DFT results

(2×1) Si(100) with one fluorine atom chemisorbed on each atom of the surface dimers, etch step (*O)(*Si)(*SiF)SiF + HF(g) → (*O)(*SiF)SiF2 + *SiH (HF breaking the Si-Si back bond; O inserted in one of its back bonds), 1.18 nm² cell | r²SCAN+rVV10 (remark: not checked against measurements) | adsorption energy before reaction (negative if bound): -0.47 eV | reaction energy (from the separated reactants to the product): -1.49 eV